Simulation summary

When orthorhombic AlGa3C2O2 (space group Fmm2) is calculated with SevenNet-l3i5 (machine-learned potential), the polycrystalline shear wave velocity is 3.618 km/s and the θD^el is 521.3 K. When orthorhombic Hf2BC (space group Amm2) is calculated with HSE06 hybrid DFT, the polycrystalline shear wave velocity is 3.606 km/s and the θD^el is 515.2 K. We ran PBE0 on triclinic KRbZrClI3Br2 (space group P1) and found that its polycrystalline shear wave velocity is 0.897 km/s and its θD^el is 86.74 K. When Ag2PdPt5 (space group Amm2) is calculated with PET-OMAD-S (machine-learned potential), the polycrystalline shear wave velocity is 1.805 km/s and the θD^el is 244.2 K. When tetragonal Cs2MoCl4Br2 (space group I4/mmm) is calculated with DFT (PBEsol), the polycrystalline shear wave velocity is 1.205 km/s and the θD^el is 127.8 K. When monoclinic Ba4Tl3InAs4 (space group Cm) is calculated with DFT (PBEsol), the polycrystalline shear wave velocity is 1.740 km/s and the θD^el is 180.3 K. We ran DFT (PBEsol) on Lu3C (space group Immm) and found that its polycrystalline shear wave velocity is 2.137 km/s and its θD^el is 251.6 K. We ran PET-OMat-S (machine-learned potential) on Pd4InGaAl4 (space group C2/m) and found that its polycrystalline shear wave velocity is 2.602 km/s and its θD^el is 335.8 K. When triclinic AgCuGa2SeSTe2 (space group P1) is calculated with DFT (PBEsol), the polycrystalline shear wave velocity is 1.992 km/s and the θD^el is 228.9 K. When triclinic Hf4Pt4ZnHg3 (space group P-1) is calculated with DFT (PBEsol), the polycrystalline shear wave velocity is 1.753 km/s and the θD^el is 224.1 K. When orthorhombic InB4Sb5 (space group Imm2) is calculated with DFT (PBEsol), the polycrystalline shear wave velocity is 2.818 km/s and the θD^el is 341.7 K. When tetragonal TbRu2B2 (space group I4/mmm) is calculated with DFT (PBEsol), the polycrystalline shear wave velocity is 2.590 km/s and the θD^el is 353.8 K. When rhombohedral Zr3Si3N8 (space group R-3m) is calculated with PBE0, the polycrystalline shear wave velocity is 4.164 km/s and the θD^el is 629.5 K. When orthorhombic Ir2Rh (space group Immm) is calculated with DFT (PBEsol), the polycrystalline shear wave velocity is 3.362 km/s and the θD^el is 462.3 K. When Fr3CsBr4Cl4 (space group Amm2) is calculated with HSE06 hybrid DFT, the polycrystalline shear wave velocity is 0.858 km/s and the θD^el is 80.08 K. We ran PET-OMat-S (machine-learned potential) on SnPb4SeTe4 (space group C2/m) and found that its polycrystalline shear wave velocity is 1.583 km/s and its θD^el is 162.7 K. When orthorhombic CaSn (space group Cmcm) is calculated with DFT (PBEsol), the polycrystalline shear wave velocity is 2.315 km/s and the θD^el is 248.3 K. We ran PET-MAD-S 1.6 (machine-learned potential) on monoclinic Ca3HfZr2N6 (space group C2/m) and found that its polycrystalline shear wave velocity is 4.729 km/s and its θD^el is 658.1 K. We ran PET-MAD-S 1.6 (machine-learned potential) on Pb3Si3Ge2 (space group Pmm2) and found that its polycrystalline shear wave velocity is 1.909 km/s and its θD^el is 209.4 K. When tetragonal LaMnAs (space group P4/nmm) is calculated with rVV10, the polycrystalline shear wave velocity is 2.415 km/s and the θD^el is 287.9 K. We ran PET-MAD-S 1.6 (machine-learned potential) on orthorhombic BaGa2SeSTe2 (space group Ama2) and found that its polycrystalline shear wave velocity is 1.797 km/s and its θD^el is 187.2 K. We ran SevenNet-0 (machine-learned potential) on rhombohedral Nb2Ta3V (space group R-3m) and found that its polycrystalline shear wave velocity is 1.775 km/s and its θD^el is 227.7 K. We ran r2SCAN meta-GGA on cubic Cu3AuIn8 (space group Pm-3m) and found that its polycrystalline shear wave velocity is 1.823 km/s and its θD^el is 218.6 K. We ran DFT (PBEsol) on trigonal In2Al4P3As3 (space group P3m1) and found that its polycrystalline shear wave velocity is 3.051 km/s and its θD^el is 354.9 K. When tetragonal Sc2SbAs (space group P4/mmm) is calculated with PET-OMAD-S (machine-learned potential), the polycrystalline shear wave velocity is 2.809 km/s and the θD^el is 330.8 K. When orthorhombic ZrV5Ga2N2 (space group Amm2) is calculated with PET-OMat-S (machine-learned potential), the polycrystalline shear wave velocity is 3.386 km/s and the θD^el is 480.8 K. We ran DFT (PBEsol) on hexagonal Ba2ZnCuP2 (space group P-6m2) and found that its polycrystalline shear wave velocity is 2.672 km/s and its θD^el is 309.7 K. When Nb2Mo2VCr3C4 (space group I4mm) is calculated with SevenNet-0 (machine-learned potential), the polycrystalline shear wave velocity is 3.013 km/s and the θD^el is 451.8 K. When monoclinic Cd4AsP7 (space group P2) is calculated with PET-OMAD-S (machine-learned potential), the polycrystalline shear wave velocity is 2.390 km/s and the θD^el is 282.2 K. When orthorhombic Be2CdZnTe2Se2 (space group Pmm2) is calculated with DFT (PBEsol), the polycrystalline shear wave velocity is 2.296 km/s and the θD^el is 266.5 K. When monoclinic BiNbO4 (space group C2/c) is calculated with DFT (PBEsol), the polycrystalline shear wave velocity is 2.677 km/s and the θD^el is 380.0 K. When Pt3Se4TeS (space group Cm) is calculated with rVV10, the polycrystalline shear wave velocity is 1.854 km/s and the θD^el is 218.6 K.